DFT results

In8SbPAs6 (Cm) by r²SCAN → enthalpy of mixing ΔH_mix from the Cm end members In4PAs3 and In4SbAs3 5.201 meV per atom